gas-phase dissociative electron attachment e⁻ + HfH(vinyl)3 → HfH(vinyl)2 + C2H3⁻ by CCSD(T)//ωB97X-D3(BJ) (remark: not checked against measurements) -> reaction threshold energy from thermochemistry at 0 K 3.12 eV
gas-phase insertion Co(tmeda)Cl2 + SiCl2 → Co(SiCl3)(tmeda)Cl, tmeda: tetramethylethylenediamine by ωB97X-D3(BJ) -> change in entropy from reactants to products at 298 K and 1 bar -176.7 J/(mol K), ZPE correction to ΔH$_{rxn}$ 6.0 kJ mol⁻¹
gas-phase reaction [Cu(NEt2)]2 → 2 Cu(NEt2) by r²SCAN-D4//PBE0-D3(BJ) (remark: not checked against measurements) -> reaction enthalpy for dissociation at 298 K 245.8 kJ mol⁻¹
Al [Fm-3m], O trapped at a vacancy, O next to 3 Al by r2SCAN meta-GGA -> minimum O-Al distance 1.80 angstrom, O–vacancy distance (vacancy on the nearest ideal Al site) 1.72 angstrom
aqueous cleavage of the In-O bond of In(OH)2(H2O)-OZn(OH)(H2O)2 (a cluster model of an oxide of In, Ga, Zn or Sn, such as IGZO or ITO) by HF2⁻, 3 additional explicit water molecules, 1 M etchant, pathway in which the metal first binds the incoming group by PBE0-D3(BJ)/SMD//B3LYP-D4 (remark: this method missed its lab check; includes the metal's uptake of water; the metal may hold too few waters; forms with a further bridge, which can be much lower, were left out) -> third-intermediate free energy relative to infinitely separated reactants (non-water ligand added to the metal, bond still intact, T = 25 °C) -15.1 kJ mol⁻¹, Gibbs free energy of the fourth transition state (In-O bond cleavage) relative to the separated reactants at 25 °C -11.8 kJ mol⁻¹, ΔG$_{PC}$ relative to isolated reactants (T = 25 °C) -20.9 kJ mol⁻¹
the aqueous cleavage of the Ge-S bond of Ge(OH)3-SGeH3 (a cluster model of sulfur-passivated germanium) by HF, 3 further explicit waters, etchant at 1 mol/L, associative path by ωB97M-V/C-PCM//B3LYP-D4 (remark: this method missed its lab check; the change with temperature is unreliable; a lower path may exist) -> lg(k/s⁻¹) per bond from Eyring theory at 80 °C and c(etchant) = 1 mol/L 0.6
scandium-doped AlN, hexagonal BN-like polymorph with planarity enforced, 16.7% cation-site doping, epitaxially strained to the (0001) plane of the wurtzite phase at +3% biaxial strain, single Al$_{40}$Sc$_{8}$N$_{48}$ SQS by r²SCAN+rVV10 -> average volume per cation 20.02 Å³, axial ratio c/a 1.316, half the trace of the in-plane stress tensor (tensile positive) -12.0 GPa
surface reaction N$_{2}$H$_{4}$* + F* ⟶ NH$_{2}$NH* + HF* on the Rh(111) slab by harmonic transition-state theory on rev-vdW-DF2 (remark: this method missed its lab check on barriers; a lower minimum lies just before the saddle) -> log10 of the forward rate constant in site⁻¹ s⁻¹ at 200 °C and unit coverages 13.0, log10 of the forward rate constant in site⁻¹ s⁻¹ at 300 °C and unit coverages 12.9, log10 of the forward rate constant in site⁻¹ s⁻¹ at 400 °C and unit coverages 12.9
HfCl$_{4}$ adsorbed on fluorinated α-Al$_{2}$O$_{3}$(1-102) with 8.2 terminal F and 8.2 bridging F per nm², coverage 0.82 per nm², reacted: split into HfCl3 (on F) and Cl (on Al), 1 Hf-Cl bond opened by RPBE-D3//r²SCAN+rVV10 (remark: not checked against measurements; the surface is metastable, as it has a lower form; other products may be lower) -> reactive adsorption energy relative to the gas-phase molecule (negative = exothermic) -1.77 eV
hexagonal AgZr$_{5}$Sb$_{3}$ [#193], r2SCAN-relaxed structure by LAK + Boltzmann transport with a constant mean free path (remark: the same calculation in r2SCAN missed its lab check; so anisotropic that a polycrystal's value can lie far from the mean) -> Hall carrier density at 295 K from the absolute value of the average Hall coefficient 0.580 ×10²² cm⁻³, μ$_{H}$(295 K) per nm of mean free path 4.13 cm²/Vs
O-site F dopant in low-density a-InGaZnO$_{4}$ (5.24 g/cc), oxygen site, original nearest neighbors: Ga 1.87 Å, In 2.11 Å, In 2.15 Å by HSE06 hybrid DFT (remark: a learned potential made the glass; not checked against measurements; one site in one model; in a larger cell the conduction band may take its electrons) -> (+/-) defect level below the bottom of the conduction band -0.66 eV
cubic Cu [#225], freestanding (110) thin film (t = 0.76 nm), 6 layers of atoms, upper face decorated with ordered nitrogen adatoms (5.5 nm⁻²), J ∥ [1-10], T = 300 K by PBEsol on rescaled r²SCAN geometries (remark: not checked against measurements) -> width-normalized ballistic conductance at ΔE$_{F}$ = -0.2 eV 6.19 G₀/nm, width-normalized ballistic conductance at ΔE$_{F}$ = -0.1 eV 5.13 G₀/nm, width-normalized ballistic conductance at ΔE$_{F}$ = +0.1 eV 4.82 G₀/nm, width-normalized ballistic conductance at ΔE$_{F}$ = +0.2 eV 6.30 G₀/nm
the reaction CHCHCHCH* → CHCHCHC* + H* on Mo(110) by rev-vdW-DF2 (remark: not checked against measurements) -> reaction energy with each species adsorbed separately -0.36 eV
monoclinic (P21/c) HfO2 with Mg on 3.12% of the cation sites and compensating vacancies on 1.56% of the O sites, clamped to the polar phase's (001) plane at +1% biaxial strain, in its own lowest orientation, one quasi-random Hf31MgO63 cell by DFT-LDA (remark: not checked against measurements) -> relative energy (polar Pca2_1 film = 0) -49.1 meV per formula unit
amorphous In-Ga-Zn oxide (In:Ga:Zn = 3:1:1), Zn atom (neighbours O at 1.96, 2.01 and 2.04 Å; H at 1.69 Å; nearest metal In at 3.10 Å; 1.69 Å from the defect) at an O vacancy holding two H (charge 0; as two H on metals; the missing O was bonded to 2 In and 2 Zn; nearest metals Zn at 1.9 Å, In at 2.2 Å, Zn at 2.5 Å, In at 2.5 Å and Zn at 3.0 Å) by r2SCAN meta-GGA (remark: such values missed their lab check; a learned potential made the glass) -> nuclear quadrupole coupling constant C_Q of ⁶⁷Zn 19.0 MHz, asymmetry parameter η of the electric field gradient tensor 0.83
TiN(111)/monoclinic HfO$_{2}$(001)/TiN(111) capacitor, Ti atom (bonded to 3 O at 2.02 to 2.33 Å and 3 N at 2.07 to 2.10 Å; in the electrode's outer plane) in a stack by r²SCAN ΔSCF (remark: atoms' shifts narrowly missed their lab check; one small model of the interface) -> Ti 2p3/2 BE (vs. E$_{F}$, calibrated to one measured line) 455.04 eV, Ti 2p BE shift vs. the electrode-interior average -0.17 eV